[r²SCAN+U] Li4Mn3O7 [P-1]: energy above hull = 30 meV/atom, density = 4.07 g/cm³
[r²SCAN+rVV10] C16H12CuN4O4 [C2/c]: electron density of states mass = 6.1 m_e, effective density of conduction states at 300 K = 3.8e+20 per cm³, distance to the next conduction band of its spin = 0.00 eV, distance to the conduction bottom of the other spin = 1.24 eV, hole mass = 3.9 m_e, hole density of states mass = 5.1 m_e